First-principles data

Q: What does r2SCAN+rVV10 shifted to the HSE06 gap give for Fr2RbGdCl6 (space group Fm-3m)?
A: The onset of direct absorption at 10 per μm is 7.27 eV, the direct absorption at 589 nm is 0.00 per μm and the efficiency of an ideal solar cell 0.5 μm thick by direct absorption is 0.0 %.

Task: estimate the DFT-r2SCAN result for Co4Ir (space group I4/m).
Answer: interband ε2 (0.5 eV) 74, interband ε2 (0.75 eV) 48, interband ε2 (1 eV) 39, interband ε2 (1.25 eV) 33, interband ε2 (1.5 eV) 30 and interband ε2 (2 eV) 25

Task: estimate the r2SCAN+rVV10 result for C13H12N2O2 (space group P-1, #2).
Answer: theoretical least direct gap 2.56 eV

Q: What does DFT-r2SCAN give for Co2GaAl (space group P4/mmm)?
A: The reflectance (450 nm) is 40 %, the reflectance (550 nm) is 50 %, the reflectance (633 nm) is 56 % and the reflectance (650 nm) is 55 %.

Q: What does r2SCAN + spin-orbit coupling give for C15H14F3N3O3 (space group P-1, #2)?
A: The r2SCAN gap with the coupling is 2.83 eV.

Q: What does r2SCAN+rVV10 give for MoInS2 (space group P6_3/mmc, #194)?
A: The permittivity at 633 nm (ε1) is 4.3 and the permittivity at 633 nm (ε2) is 7.5.

Q: What does DFT-r2SCAN give for ScCu5Zn7 (space group Imm2)?
A: The reflectance (450 nm) is 50 %, the reflectance (550 nm) is 66 %, the reflectance (633 nm) is 75 % and the reflectance (650 nm) is 76 %.

Task: estimate the r2SCAN+rVV10 result for Hg5N4 (space group C2/m, #12).
Answer: mean Bader charge (Hg) 0.03 e and mean Bader charge (N) -0.03 e

Task: estimate the DFT-r2SCAN result for La2Pd3PtSi4 (space group P-4m2).
Answer: electrons per atom (filled shells, Pt 5d) 8.9, band centre from the Fermi level (filled shells, Pt 5d) -4.00 eV, electrons per atom (filled shells, Si 3p) 2.8 and band centre from the Fermi level (filled shells, Si 3p) -3.46 eV

Task: estimate the DFT-r2SCAN result for Cu3GeO10P2 (space group P2_1/m, #11).
Answer: electrons per atom (filled shells, P 3p) 1.1, band centre from the valence band top (filled shells, P 3p) -6.14 eV, electrons per atom (filled shells, O 2p) 5.1 and band centre from the valence band top (filled shells, O 2p) -3.86 eV

Task: estimate the DFT-r2SCAN result for AuFrH3 (space group I4/mmm, #139).
Answer: mean Bader basin volume (Fr) 41.6 Å³, mean Bader basin volume (Au) 30.3 Å³ and mean Bader basin volume (H) 9.2 Å³

Task: estimate the DFT-HSE06 result for C11H21NO4 (space group P2_1, #4).
Answer: theoretical band gap 6.7 eV